Calculated properties

Formula	System	Functional	Remark	log10 of the forward rate constant from the adsorbed state (s⁻¹) at 250 °C
a-SiO2 (4.1 OH/nm²)	reaction O-[C6H15Si]* + HfCl4 → O-HfCl3* + [C6H15Si]Cl at a full inhibitor layer of butyl(dimethylamino)dimethylsilane (bound by SiMe2(nBu)(NMe2) + H* → SiC6H15* + C2H7N; 2.1 per nm²), 1.45 nm² slab cell, gas phase at 10 Pa	transition-state theory on optB88-vdW//r²SCAN+rVV10	not checked against measurements; one patch of a glass that a learned potential made; the slab has a lower form; with estimated vibrations	-7.4